Calculated properties

When LuLiC2O6 in R-3 (uniaxially strained by +1.6% along [0001]) is calculated with DFT-PBEsol, the lowest ω_opt(Γ) (< 0 if imaginary) is 89.65 1/cm, the one-third of the trace of the high-frequency dielectric tensor is 3.045, the direction-averaged n(0) is 1.745 and the birefringence (ne − no) is -0.235.
When AlRuBiLaO6 in R3 (at 3 GPa) is calculated with DFT-PBEsol, the lowest ω_opt(Γ) (< 0 if imaginary) is 113.6 1/cm.
We ran PET-OMAD-S (machine-learned potential) on delta′-dititanium nitride in I41/amd ((100)-plane biaxial strain: -3%) and found that its lowest ω_opt(Γ) (< 0 if imaginary) is 217.4 1/cm.
When ordered MgSe0.5Te0.5 in R-3m (uniaxially strained by -0.5% along [1-100]) is calculated with PET-OMat-S (machine-learned potential), the lowest ω_opt(Γ) (< 0 if imaginary) is 71.05 1/cm, the isotropic average of the lattice thermal conductivity tensor at 300 K is 2.218 W m⁻¹ K⁻¹, the κL perpendicular to c at 300 K is 2.125 W m⁻¹ K⁻¹, the lattice thermal conductivity parallel to c (300 K) is 2.402 W m⁻¹ K⁻¹ and the κl,avg (300 K, no isotope scattering) is 2.240 W m⁻¹ K⁻¹.
When Ga4NAs2Sb in I-42m (at 1.5 GPa) is calculated with DFT (r2SCAN), the lowest ω_opt(Γ) (< 0 if imaginary) is 84.30 1/cm.
When δ-Al3Ni2 in P-3m1 (+1.5% shear strain between [0001] and [11-20]) is calculated with hybrid DFT (HSE06), the lowest ω_opt(Γ) (< 0 if imaginary) is 204.8 1/cm.
We ran SevenNet-l3i5 (machine-learned potential) on CaMgHgF6 in Imm2 and found that its lowest ω_opt(Γ) (< 0 if imaginary) is -60.11 1/cm.
When Al2CuNiPt2Ti2 in P-4m2 (at 10 GPa) is calculated with DFT-PBEsol, the lowest ω_opt(Γ) (< 0 if imaginary) is 32.79 1/cm.
We ran hybrid DFT (HSE06) on TiCu2F6 in P-31m and found that its lowest ω_opt(Γ) (< 0 if imaginary) is 43.39 1/cm.
When stannite-type CZGeS is calculated with DFT (LDA), the lowest ω_opt(Γ) (< 0 if imaginary) is 84.01 1/cm.
When ordered Mg0.5Hg0.5Se0.5Te0.5 in R3m is calculated with BEEF-vdW, the lowest ω_opt(Γ) (< 0 if imaginary) is 33.42 1/cm.
When SrP in Immm is calculated with PET-OMat-S (machine-learned potential), the lowest ω_opt(Γ) (< 0 if imaginary) is 111.9 1/cm.
When Pt3Pd in I4/mmm (+3% biaxial strain in the (001) plane, other dimensions held) is calculated with DFT-PBEsol, the lowest ω_opt(Γ) (< 0 if imaginary) is 99.12 1/cm.
When Zn2PdBaSi in I4mm is calculated with DFT-PBEsol, the lowest ω_opt(Γ) (< 0 if imaginary) is 76.71 1/cm.
We ran DFT-PBEsol on L12-ordered CuAu3 (+3.6% [110]/[001] shear strain) and found that its lowest ω_opt(Γ) (< 0 if imaginary) is 80.78 1/cm.
We ran r2SCAN+D3(BJ)-ATM on Cs2PoBrCl5 in I4mm and found that its lowest ω_opt(Γ) (< 0 if imaginary) is 38.23 1/cm, its one-third of the trace of the high-frequency dielectric tensor is 3.202, its direction-averaged n(0) is 1.789 and its birefringence (ne − no) is 0.039.